First-principles data

r2SCAN meta-GGA gives a VW2B4(015) slab in #71 a surface energy γ of 2.35 J/m^2. r²SCAN+rVV10 predicts that the (111) surface of GdZnGa3 in Pm-3m has a surface energy γ of 0.96 J/m^2.